DFT results

At the GGA-PBEsol level, orthorhombic Ti2HfVGe4Si4 in C222 shows a density of 6.819 g/cm³, a mean distance to the nearest neighbour of 2.551 Å, a lattice constant a of 8.376 Å, a lattice constant b of 8.671 Å, a lattice constant c of 4.882 Å and a mean distance from V to its 10 nearest neighbours of 2.665 Å.